Simulation summary

Crystal & Space group & System & Method & Remark & Formation energy with the Fermi level at midgap [eV] \\
\hline
AgZnPS$_{4}$ & #33 & Li$_{Zn}$, at the allowed chemical potentials that minimize its formation energy & r²SCAN with HSE06 band edges & further charges may be stable & -0.34 \\
Cu$_{2}$CdSnTe$_{2}$S$_{2}$ & #42 & Vac$_{Te}$, at the allowed chemical potentials that minimize its formation energy & r²SCAN+rVV10 with HSE06 band edges & further charges may be stable & 0.66 \\